At the r2SCAN+rVV10 level, a neutral S atom on Si's site in clean Si(001)-2×1 terminated by a monolayer of Sb (A = 2.36 nm² per surface cell) (remark: includes a rearrangement of the surface) shows an average S bond length to host neighbours, layer 3 (between dimer rows) of 2.30 angstrom and an average S–host bond length, third atomic layer, beneath a dimer row of 2.28 angstrom. According to r2SCAN+rVV10, a neutral S atom on Ge's site in clean germanium (001) surface with a 2×1 reconstruction (A = 1.28 nm² per surface cell) (remark: includes a rearrangement of the surface) has a ⟨d(S–host)⟩, layer 4, under a dimer row of 2.41 angstrom. At the r2SCAN+rVV10 level, a neutral S atom on Si's site in H-covered Si(111) (1.15 nm² cell) shows a d_mean of the S–host bonds, S in the 2nd atomic layer of 2.28 angstrom, a mean S–host bond length d_avg at a site in the third atomic layer of 2.31 angstrom, a mean length of the S atom's bonds to the host (in the eighth atomic layer) of 2.34 Å and a mean bond length of S to its host neighbors in the outermost layer, with that site's H taken off of 2.33 angstrom.